First-principles data

Within r²SCANh, As8NaO32Sr3Zr4 in P1, #1 is found to have an enthalpy of formation of -2.3 eV per atom.
Within HSE06 hybrid DFT, Ag2Se4SiZn in I-4, #82 is found to have an enthalpy of formation of -0.5 eV per atom.